Calculated properties

1. one W atom on free-standing pristine monolayer WSe2 in the 1H phase, under 2% biaxial tension, at its adsorption site: r2SCAN+rVV10 Bader charge on the W atom 0.44 e, atomic moment of tungsten by Hirshfeld analysis 4.21 μ_B, spin moment of the whole cell (N↑ − N↓) 6 μ_B, d_min(W–Se) 2.56 angstrom, closest W-W contact 3.15 angstrom
2. gaseous AlMe(O2CH)⁻, rearranged, anion of: (formato)(methyl)aluminium: ωB97M-V//ωB97X-D3(BJ) multiplicity of the most stable spin state 1
3. cubic Ir in Fm-3m, Ag_Ir at the (111) CTB: RPBE on r2SCAN geometries (remark: not checked against measurements) segregation energy at the site closest to the fault plane (negative = bound) -0.152 eV
4. AlN (wurtzite), Y content 16.7% of cation sites, (0001) layer under equibiaxial strain of -2%, one Al40Y8N48 special quasi-random cell, domain-wall-free polarity inversion through the h-BN-like layered structure: HSE06 on r2SCAN+rVV10 geometries (remark: not checked against measurements) polarisation switching barrier 524.9 meV per formula unit
5. ZnTe in F-43m, antiphase boundary on (110), after sliding sideways from the ideal structure, under 3% compressive strain along the plane's normal, counting the work against that constant stress, repeated every 30 Å: TASK on r2SCAN geometries (remark: not checked against measurements) computed narrowing of the energy gap Eg 1.557 eV, ΔE_VBM (E_VBM minus that of the perfect crystal) 0.641 eV, ΔEc relative to the perfect crystal (positive = higher in energy) -0.916 eV
6. magnesium-doped cubic rocksalt Al0.75Sc0.25N (18.8% of cation sites) with a compensating nitrogen deficiency of 6.25% of the N sites, zero external stress, random alloy modelled by one Al27Sc12Mg9N45 SQS: r2SCAN+rVV10 (remark: this method missed its lab check) relative energy with respect to the wurtzite phase -22.4 meV per formula unit
7. adsorbed Au4 cluster on otherwise adsorbate-free wurtzite ZnO(10-10), lowest-energy structure found, unreacted with the surface: rev-vdW-DF2 (remark: the same calculation in r2SCAN+rVV10 missed its lab check; a larger cell may hold a lower, longer shape) average adatom–adatom binding energy per atom of the cluster, isolated-adatom reference (positive = attractive) 0.99 eV, energy cost of splitting off one atom as an isolated adatom 1.76 eV, energy per atom relative to the bulk metal 0.90 eV, per-atom atomization energy of the supported cluster, to free atoms and the bare surface 2.47 eV, fragmentation energy, N → 2 + 2 atoms, both fragments adsorbed 0.47 eV
8. a free-standing (001) film of 6 cation layers cut from polar orthorhombic (Pca21) HfO2, polar axis c, 1×2 cell, with 2 × (OH⁻ added on the positive face and H⁺ added on the negative face), doped with 2 In for Hf and 1 O vacancy per 52 Å² cell, dopants in the outermost cation layer at the polarization's positive face: r2SCAN+rVV10 (remark: this method missed its lab check; includes a lasting rearrangement of the host) segregation energy from the film's middle (negative if favorable) -0.184 eV per In
9. reaction Ru(EtCp)(dmpd)* → Ru(dmpd)* + (EtCp)* on Ru(0001) precovered with 5.0 O per nm², 1.59 nm² cell, dmpd: 2,4-dimethylpentadienyl: r2SCAN+rVV10//rev-vdW-DF2 (remark: the same calculation in rev-vdW-DF2 missed its lab check on clean surfaces' barriers; the saddle is mainly another motion than the bond's breaking; the clean surface's value is doubtful) transition-state energy relative to that on the clean surface, both referenced to the gas phase 0.94 eV
10. the reaction cyclo[C(CH2CH3)CH2CH2CH2CH]* → cyclo[C(CH2CH3)CH2CH2CHCH]* + H* on Ni-terminated δ-Ni2Si(100) (axes b < a < c): RPBE//rev-vdW-DF2 (remark: not checked against measurements) reaction energy with each species adsorbed separately 0.40 eV
11. InGaZnO4 in a low-density amorphous state at 5.53 g/cm³, O atom (bonded to 1 In and 2 Ga at 1.83 to 2.22 Å), quenched, defect-free, sample ID 4: DFT-r2SCAN (remark: such values missed their lab check; a learned potential made the glass) NQCC C_Q for ¹⁷O 5.54 MHz, asymmetry parameter η of the electric field gradient tensor 0.78
12. solution-phase reaction H2O2 + Y(OH)2(OYCl2(H2O))(H2O) → YCl2(OOH)(H2O) + Y(OH)3(H2O) (H2O solvent), solutes in molecular (undissociated) form, 1 M in pure water, implicit solvation only: PBE0-D3(BJ)/SMD//B3LYP-D4 (remark: checked against only a few measurements) ΔG of reaction (25 °C) 34.8 kJ/mol